Tl2TiGe3O9 (P63/m) | DFT-r2SCAN | main component Vzz of the EFG tensor at Ge 8.20 ×10²¹ V/m² | EFG asymmetry parameter η at the Ge site 0.87 | Ge quadrupolar coupling constant CQ (absolute value) 38.9 MHz | highest pure quadrupole resonance frequency of germanium 6.07 MHz
Fe2NiB (I-4) | DFT-r2SCAN | main component Vzz of the EFG tensor at Ni -1.89 ×10²¹ V/m² | EFG asymmetry parameter η at the Ni site 0.46 | Ni quadrupolar coupling constant CQ (absolute value) 7.39 MHz | highest pure quadrupole resonance frequency of nickel 3.82 MHz | main component Vzz of the EFG tensor at B 0.38 ×10²¹ V/m² | EFG asymmetry parameter η at the B site 0.48
La2YPd2AgIn3 (Amm2) | DFT-r2SCAN | main component Vzz of the EFG tensor at La -4.03 ×10²¹ V/m² | EFG asymmetry parameter η at the La site 0.69 | La quadrupolar coupling constant CQ (absolute value) 20.1 MHz | highest pure quadrupole resonance frequency of lanthanum 4.09 MHz | main component Vzz of the EFG tensor at Y 2.38 ×10²¹ V/m² | EFG asymmetry parameter η at the Y site 0.57
Y4GePSe2 (P2/m) | DFT-r2SCAN | main component Vzz of the EFG tensor at Ge 0.61 ×10²¹ V/m² | EFG asymmetry parameter η at the Ge site 0.55 | Ge quadrupolar coupling constant CQ (absolute value) 2.90 MHz | highest pure quadrupole resonance frequency of germanium 0.472 MHz | main component Vzz of the EFG tensor at P 0.65 ×10²¹ V/m² | EFG asymmetry parameter η at the P site 0.75
ScZrB24 (R-3m) | DFT-r2SCAN | main component Vzz of the EFG tensor at Sc 0.06 ×10²¹ V/m² | EFG asymmetry parameter η at the Sc site 0.00 | Sc quadrupolar coupling constant CQ (absolute value) 0.318 MHz | highest pure quadrupole resonance frequency of scandium 0.068 MHz | main component Vzz of the EFG tensor at Zr -0.18 ×10²¹ V/m² | EFG asymmetry parameter η at the Zr site 0.00
La2Ni4PdGa3 (P-4m2) | DFT-r2SCAN | main component Vzz of the EFG tensor at La -2.75 ×10²¹ V/m² | EFG asymmetry parameter η at the La site 0.29 | La quadrupolar coupling constant CQ (absolute value) 13.7 MHz | highest pure quadrupole resonance frequency of lanthanum 2.91 MHz | main component Vzz of the EFG tensor at Pd 1.29 ×10²¹ V/m² | EFG asymmetry parameter η at the Pd site 0.00
Ag6NiF12 (R-3) | r2SCAN+U | main component Vzz of the EFG tensor at Ag -9.06 ×10²¹ V/m² | EFG asymmetry parameter η at the Ag site 0.54 | main component Vzz of the EFG tensor at Ni -0.38 ×10²¹ V/m² | EFG asymmetry parameter η at the Ni site 0.00 | Ni quadrupolar coupling constant CQ (absolute value) 1.48 MHz | highest pure quadrupole resonance frequency of nickel 0.741 MHz
Li2Ag4InGa (P4/mmm) | DFT-r2SCAN | main component Vzz of the EFG tensor at Ga 1.36 ×10²¹ V/m² | EFG asymmetry parameter η at the Ga site 0.00 | Ga quadrupolar coupling constant CQ (absolute value) 5.62 MHz | highest pure quadrupole resonance frequency of gallium 2.81 MHz
Mg2Pt2Ge (C2/c) | DFT-r2SCAN | main component Vzz of the EFG tensor at Mg -1.35 ×10²¹ V/m² | EFG asymmetry parameter η at the Mg site 0.63 | Mg quadrupolar coupling constant CQ (absolute value) 6.47 MHz | highest pure quadrupole resonance frequency of magnesium 1.82 MHz | main component Vzz of the EFG tensor at Ge -6.69 ×10²¹ V/m² | EFG asymmetry parameter η at the Ge site 0.48
LiAgV2O4F4 (P2/c) | DFT-r2SCAN | main component Vzz of the EFG tensor at Li 0.036 ×10²¹ V/m² | EFG asymmetry parameter η at the Li site 0.37 | Li quadrupolar coupling constant CQ (absolute value) 0.035 MHz | highest pure quadrupole resonance frequency of lithium 0.018 MHz | main component Vzz of the EFG tensor at Ag -3.82 ×10²¹ V/m² | EFG asymmetry parameter η at the Ag site 0.24
Au8AlGe2 (Immm) | DFT-r2SCAN | main component Vzz of the EFG tensor at Al -0.86 ×10²¹ V/m² | EFG asymmetry parameter η at the Al site 0.85 | Al quadrupolar coupling constant CQ (absolute value) 3.04 MHz | highest pure quadrupole resonance frequency of aluminum 0.824 MHz | main component Vzz of the EFG tensor at Ge -5.19 ×10²¹ V/m² | EFG asymmetry parameter η at the Ge site 0.89
C12H12FN5O3 (P-1) | r2SCAN+rVV10 | main component Vzz of the EFG tensor at F 27.5 ×10²¹ V/m² | EFG asymmetry parameter η at the F site 0.22